| crystal | space group | case | theory | result |
|---|---|---|---|---|
| Ge$_{7}$S$_{3}$Se$_{4}$ | Cm, No. 8 | - | GGA-PBEsol | a-axis lattice constant 6.664 angstrom; length of lattice vector b 3.853 angstrom; c-axis lattice parameter 22.79 angstrom |
| AlGeO$_{3}$ | P-31m, No. 162 | - | HSE06 hybrid DFT | a-axis lattice constant 4.817 angstrom; c-axis lattice parameter 5.793 angstrom; calculated density 4.212 g cm⁻³; average nearest-neighbor distance 1.801 angstrom; mean Ge–neighbor distance (3 nearest neighbors) 1.778 angstrom |
| CoPtNi2 | P4mm | - | GGA-PBEsol | a-axis lattice constant 2.602 angstrom; c-axis lattice parameter 6.930 angstrom; calculated density 13.14 g cm⁻³; average nearest-neighbor distance 2.483 angstrom; minimum nearest-neighbour distance 2.435 angstrom |
| 2H-copper aluminum dioxide | - | $\mathrm{Ge_{Cu}}$, sublattice concentration 1/8 | r2SCAN meta-GGA | a-axis lattice constant 2.833 angstrom; c-axis lattice parameter 11.48 angstrom; doped-site bond distance d$_{avg}$, averaged over the 2 nearest neighbours 2.028 angstrom; ΔV$_{atom}$/V$_{atom}$ 0.736 % |
| MnGaGe | P4/nmm, No. 129 | $\mathrm{Au_{Ga}}$, sublattice concentration 1/8 | GGA-PBEsol | a-axis lattice constant 3.864 angstrom; c-axis lattice parameter 5.850 angstrom; doped-site bond distance d$_{avg}$, averaged over the 9 nearest neighbours 2.680 angstrom; ΔV$_{atom}$/V$_{atom}$ 1.023 % |
| NbS (niobium(II) sulfide) | P3m1, No. 156 | $\mathrm{Mn_{Nb}}$, sublattice concentration 1/18 | r2SCAN meta-GGA | a-axis lattice constant 3.301 angstrom; c-axis lattice parameter 3.315 angstrom; doped-site bond distance d$_{avg}$, averaged over the 6 nearest neighbours 2.523 angstrom; ΔV$_{atom}$/V$_{atom}$ 0.121 % |
| ZnS (zinc monosulfide) | P3m1, No. 156 | $\mathrm{Ir_{Zn}}$ (site 5 of 8), sublattice concentration 1/24 | HSE06 hybrid DFT | a-axis lattice constant 3.837 angstrom; c-axis lattice parameter 25.11 angstrom; doped-site bond distance d$_{avg}$, averaged over the 4 nearest neighbours 2.373 angstrom; ΔV$_{atom}$/V$_{atom}$ 0.191 % |
| Zr$_{2}$TiNb$_{3}$N$_{6}$ | P3m1, No. 156 | - | r2SCAN meta-GGA | a-axis lattice constant 3.030 angstrom; c-axis lattice parameter 16.45 angstrom |
| LaAuS2 | Pc | Se substituting for S (next to 2 Au), 1 in 16 | HSE06 hybrid DFT | a-axis lattice constant 4.489 angstrom; length of lattice vector b 9.347 angstrom; c-axis lattice parameter 7.146 angstrom; doped-site bond distance d$_{avg}$, averaged over the 2 nearest neighbours 2.413 angstrom; ΔV$_{atom}$/V$_{atom}$ 0.895 % |
| n = 2 Ruddlesden–Popper Sr$_{3}$Ti$_{2}$O$_{7}$ | - | $\mathrm{S_{O}}$ (site 1 of 3), sublattice concentration 1/28 | HSE06 hybrid DFT | a-axis lattice constant 3.898 angstrom; c-axis lattice parameter 20.80 angstrom; doped-site bond distance d$_{avg}$, averaged over the 2 nearest neighbours 2.329 angstrom; ΔV$_{atom}$/V$_{atom}$ 2.843 % |
| CoOsF6 | R-3 | - | r2SCAN meta-GGA | a-axis lattice constant 5.041 angstrom; c-axis lattice parameter 13.76 angstrom |
| Na$_{2}$BiInSe$_{4}$ | P2/m, No. 10 | $\mathrm{Pb_{Na}}$ (site 2 of 2), 12.5% Pb substitution | r2SCAN meta-GGA | a-axis lattice constant 7.189 angstrom; length of lattice vector b 4.110 angstrom; c-axis lattice parameter 7.422 angstrom; doped-site bond distance d$_{avg}$, averaged over the 6 nearest neighbours 3.011 angstrom; ΔV$_{atom}$/V$_{atom}$ 1.570 % |
| SnTiNb2S8 | C2 | Li substituting for Sn, 1 in 4 | r2SCAN+D3(BJ) | a-axis lattice constant 11.49 angstrom; length of lattice vector b 7.070 angstrom; c-axis lattice parameter 6.068 angstrom; doped-site bond distance d$_{avg}$, averaged over the 6 nearest neighbours 2.562 angstrom; ΔV$_{atom}$/V$_{atom}$ -0.631 % |
| IrCo$_{5}$ | Cm, No. 8 | - | GGA-PBEsol | a-axis lattice constant 9.164 angstrom; length of lattice vector b 2.543 angstrom; c-axis lattice parameter 5.927 angstrom; calculated density 12.11 g cm⁻³; average nearest-neighbor distance 2.447 angstrom; conventional unit-cell parameter β 104.8 degrees |
| W$_{3}$Ag | Pm-3m, No. 221 | - | r2SCAN meta-GGA | a-axis lattice constant 3.990 angstrom |
| HfTiMoSi$_{6}$ | P2, No. 3 | - | r2SCAN meta-GGA | a-axis lattice constant 4.757 angstrom; length of lattice vector b 6.561 angstrom; c-axis lattice parameter 4.765 angstrom |